Task: estimate the PBEsol ΔSCF on r²SCAN+rVV10 geometries result for an O atom (in CO; bonded to C) of reacted W(CO)6 (split into C5O5W (on Al and Ni) and CO (on Ni)) on bare NiAl(110) (coverage 1.08 per nm²) (remark: its lab check passed, but had no case like this; other products may be lower).
Answer: binding energy of the O 1s photoemission line (zero at the Fermi level, calibrated using one measured line) 532.37 eV

Task: estimate the HSE06 ΔSCF result for the mean line of the regular O atoms inside the amorphous Al2O3 in a stack of Ga-terminated GaAs(001)/Al2O3 heterostructure (remark: one small model of the interface).
Answer: O 1s CEBE relative to Ev of GaAs, calibrated using a single measured line 531.19 eV

Q: What does LAK ΔSCF on r²SCAN geometries give for an O atom (bonded to 3 W at 2.21 to 2.40 Å and 2 Hf at 2.29 to 2.36 Å; 1.5 Å into the monoclinic HfO2(010) from the electrode's outer plane) in a stack of (010)-oriented monoclinic HfO2 between (110)-oriented tungsten electrodes with an additional 5.6 oxygen atoms per square nanometre (remark: atoms' shifts narrowly missed their lab check; one small model of the interface; the oxide's binding energies are probably too high)?
A: The oxygen 1s photoelectron binding energy Eb below the Fermi level, calibrated to one experimental reference line is 531.16 eV.

Task: estimate the PBEsol ΔSCF on r²SCAN+rVV10 geometries result for a surface O atom (bonded to 3 Al; accepting an H bond from O; 2.9 Å below the adsorbate-free surface's top heavy atom) beside intact adsorbed SiH2 on amorphous Al2O3 with a surface OH density of 7.2 nm⁻² (coverage 0.90 per nm²) (remark: its lab check passed, but had no case like this; one small patch, and a learned potential made the glass; the surface is metastable, as it has a lower form; at best metastable, as a reacted form is lower; a bond of the surface opens).
Answer: oxygen 1s ionisation energy referred to the adsorbate-free surface's vacuum level after calibration against a single measured line 536.05 eV and oxygen 1s core-electron binding energy shift (ΔCEBE) from the same level in the substrate 0.01 eV

Q: What does RPBE ΔSCF on r²SCAN+rVV10 geometries give for an O atom (in CO; bonded to C) of the adsorbed product of the step CoCp(CO)2 → Co(C5H5)(CO)* + CO* on Rh(111) (clean surface) (coverage 1.01 per nm²) (remark: its lab check passed, but had no case like this; the product may have lower forms)?
A: The binding energy of the O 1s photoemission line (zero at the Fermi level, calibrated using one measured line) is 530.43 eV.

Q: What does PBEsol ΔSCF on r²SCAN+rVV10 geometries give for an O atom (bonded to Mo; one of 2 alike) of intact adsorbed MoO2Cl2 on Si(100)-(2×1) with every dimer capped by one NH2 and one H, the NH2 groups aligned on one side of the row (coverage 0.85 per nm²) (remark: its lab check passed, but had no case like this; at best metastable, as a reacted form is lower; less sure, as electrons probably drifted into a level that the hole pulls down)?
A: The oxygen 1s ionisation energy referred to the adsorbate-free surface's vacuum level after calibration against a single measured line is 534.82 eV.

Q: What does r²SCAN ΔSCF give for an O atom (bonded to 1 Ti at 2.08 Å and 3 Hf at 2.19 to 2.25 Å; 2.8 Å from the defect's centre; 2.1 Å into the monoclinic HfO2(010) from the electrode's outer plane) at an O vacancy (2.0 Å into the monoclinic HfO2(010) from the electrode's outer plane) in a stack of monoclinic HfO2(010) slab contacted on both sides by TiN(001), with a surplus of 3.7 O atoms nm⁻² (remark: atoms' shifts narrowly missed their lab check; one small model of the interface; includes a wider rearrangement of the stack; atoms move off their sites; the defect has rebonded away from its first site; the oxide's binding energies are probably too high)?
A: The oxygen 1s photoelectron binding energy Eb below the Fermi level, calibrated to one experimental reference line is 530.72 eV.

Q: What does HSE06 ΔSCF on r²SCAN+rVV10 geometries give for an O atom (in C4H10AlO4; bonded to C and O; accepting an H bond from O) of the adsorbed product of the step O-AlMe(OiPr)* + O3 → O-Al(OiPr)(OOOMe)* (earlier: AlMe2(OiPr) monomer binds at O-H and loses Me as CH4) on SiO2(101) (α-cristobalite, single SiOH: 4.9 nm⁻²) (coverage 0.61 per nm²) (remark: its lab check passed, but had no case like this; the product may have lower forms; less sure, as electrons probably drifted into a level that the hole pulls down)?
A: The oxygen 1s ionisation energy referred to the adsorbate-free surface's vacuum level after calibration against a single measured line is 539.76 eV and the oxygen 1s core-electron binding energy shift (ΔCEBE) from the same level in the substrate is 1.81 eV.

Q: What does r²SCAN ΔSCF on r²SCAN+rVV10 geometries give for an O atom (in C9H24NO3Si, which has no bond to the surface; bonded to C and Si; one of 3 alike) of reacted (3-aminopropyl)triethoxysilane (turned into C9H24NO3Si (with H from the slab, with no bond to the surface)) on H/Ru(0001) (1 ML, fcc hollow) (coverage 0.63 per nm²) (remark: its lab check passed, but had no case like this; other products may be lower; the hole is probably overscreened in this small cell)?
A: The binding energy of the O 1s photoemission line (zero at the Fermi level, calibrated using one measured line) is 533.42 eV.

Task: estimate the PBEsol ΔSCF on r²SCAN+rVV10 geometries result for an O atom (in OH; bonded to H, and to Hf of the surface; accepting an H bond from O) of reacted H2O (split into OH (on Hf) and H (on O)) on clean monoclinic HfO2(-111) slab (coverage 0.76 per nm²) (remark: its lab check passed, but had no case like this; other products may be lower).
Answer: oxygen 1s ionisation energy referred to the adsorbate-free surface's vacuum level after calibration against a single measured line 536.19 eV and oxygen 1s core-electron binding energy shift (ΔCEBE) from the same level in the substrate 0.54 eV

Q: What does RPBE ΔSCF on r²SCAN+rVV10 geometries give for an O atom (in C5MoO5; bonded to C; 3.4 Å above the adsorbate-free surface's top heavy atom) of reacted Mo(CO)6 (split into C5MoO5 (on Mo and O) and CO (on Mo)) on Mo(110), with half a layer of O in threefold hollows (2×1) (coverage 0.89 per nm²) (remark: its lab check passed, but had no case like this; other products may be lower)?
A: The binding energy of the O 1s photoemission line (zero at the Fermi level, calibrated using one measured line) is 532.55 eV.

Q: What does PBEsol ΔSCF on r²SCAN+rVV10 geometries give for an O atom (bonded to C and Si, and to Si of the surface) of intact adsorbed SiMe3(OMe) on (111)-oriented CoSi2 with a bare surface ending in the atomic planes Si, Co, Si (coverage 0.91 per nm²) (remark: its lab check passed, but had no case like this)?
A: The binding energy of the O 1s photoemission line (zero at the Fermi level, calibrated using one measured line) is 533.18 eV.